Computed values

1. gallium arsenide in F4̄3m, #216, F interstitial at the Ga core of the perfect 60° dislocation, Burgers vector 1/2⟨110⟩, line along ⟨110⟩, glide plane (111), core structure: glide set, with a 5/7 ring and a single period, one defect per 16.0 Å of line: r2SCAN shortest interatomic distance to F at the core in charge state -1 1.92 Å, q_Löwdin(F) at the dislocation core, defect charge q = -1 -0.47 e, distance of the lowest-energy site from the dislocation core centre, charge state -1 0.2 Å, excess Voronoi cell volume in the defect-free core at its preferred segregation site (charge state -1) 5.0 %
2. SiC in P63mc, interstitial F at the Si core of the basal 30° Shockley partial, 4H polytype, Burgers vector 1/3⟨1-100⟩, line along ⟨11-20⟩, glide plane (0001), core structure: glide set, with its core atoms paired along the line, one defect per 12.3 Å of line: r2SCAN nearest-neighbour distance of F in the bulk, charge state -1 1.86 Å, Lowdin charge of F, bulk defect in charge state -1 -0.44 e